Computed values

Ga-Zn-O in the amorphous phase (Ga:Zn at. ratio 1:1), O atom (bonded to 2 Ga and 1 Zn; 3.25 Å from the defect) at interstitial H (charge +1; as a hydroxyl; nearest metals Ga at 2.3 Å, Ga at 2.3 Å, Zn at 2.4 Å, Ga at 2.7 Å and Zn at 3.0 Å) by r2SCAN (remark: such values missed their lab check; a learned potential made the glass; includes a lasting rearrangement of the glass) -> ¹⁷O C_Q 6.58 MHz, quadrupolar asymmetry parameter ηQ 0.22
amorphous In-Ga oxide (In:Ga = 1:2), O atom (bonded to 2 In and 1 Ga; to 3 In and 1 Ga without the defect; 3.66 Å from the defect) at interstitial H (charge -1; as a hydroxyl; nearest metals Ga at 2.5 Å, Ga at 2.6 Å, In at 2.7 Å, In at 3.2 Å and Ga at 3.2 Å) by LAK on r2SCAN geometries (remark: such values missed their lab check; a learned potential made the glass; metals trap two of the electrons, and in HSE06 such forms are almost never as stable as charge +1) -> ¹⁷O C_Q 5.15 MHz
Ga-Zn-O in the amorphous phase (Ga:Zn at. ratio 1:2), O atom (bonded to 2 Ga and 1 Zn; 3.10 Å from the defect) at an O vacancy with one H 3.9 Å away (charge -1; as H on metal; the missing O was bonded to 4 Zn; the metals nearest to the vacant site are Zn at 1.6 Å, Zn at 1.8 Å, Zn at 1.9 Å, Zn at 2.1 Å and Zn at 2.9 Å) by r2SCAN (remark: such values missed their lab check; a learned potential made the glass; it may ionize in a larger cell; metals trap two of the electrons, and in HSE06 such forms are almost never as stable as charge +1) -> ¹⁷O C_Q 4.29 MHz, quadrupolar asymmetry parameter ηQ 0.18
In-Ga-O in the amorphous phase (In:Ga at. ratio 1:5), O atom (bonded to 1 In and 2 Ga; 3.53 Å from the defect) at an O vacancy (charge +2; the missing O was bonded to 1 In and 2 Ga; nearest metals Ga at 1.9 Å, In at 2.2 Å, Ga at 2.3 Å, Ga at 3.2 Å and Ga at 3.3 Å) by HSE06 on r2SCAN geometries (remark: such values missed their lab check; a learned potential made the glass) -> ¹⁷O C_Q 5.95 MHz